Formula, Symmetry, Case, Method, Result
L12 CoNi3, Pm-3m, -, "PBEsol+DMFT at 600 K with a fixed double counting, paramagnetic", calculated paramagnetic-phase band gap from dynamical mean-field theory 0.0 eV; mass enhancement m*/m from DFT+DMFT 2.57; γ per formula unit (DMFT) 91.8 mJ/(mol K²); largest single-axis instantaneous local moment from dynamical mean-field theory 1.77 μB; largest long-lived local moment along one axis in paramagnetic DMFT 1.33 μB
CuMn2O6, P-31m, -, r2SCAN+U+rVV10, bulk modulus 175 GPa
ZrNiSi2, Cmcm, -, the RPA on the rivals' mixture (on r2SCAN's orbitals), ΔE_RPA relative to the competing phase mixture 30 meV per atom
MnSn2 (101), I4/mcm, -, r²SCAN, surface energy σ 0.71 J/m^2
fluorite-type SrCl2, Fm-3m, (111) surface, r2SCAN+rVV10, E_vac − E_VBM 7.58 eV
α-B2O3, P3121, -, HSE, calculated Eg (direct) 8.71 eV
Pt5B2, C2/c, -, r²SCAN, bulk modulus 241 GPa
Zn2Sn2AsP3, C2, -, G0W0 with spin-orbit coupling, calculated VBM–CBM gap 1.36 eV
Sr6BiAl(BO3)6, R-3, -, r²SCAN, bulk modulus 89 GPa
NH4FePO4·H2O, Pc, -, derived from the RPA on the spins' coupling (on r2SCAN+U's orbitals), EFM − E_AFM for the lowest antiparallel configuration (RPA) 9 meV per magnetic atom
Mg4HgS5 (130), I4/m, -, r²SCAN, E_vac − E_VBM 5.31 eV
Sr2CuGaO3S, P4/nmm, -, r²SCAN, magnetization M 0.00 μ_B/atom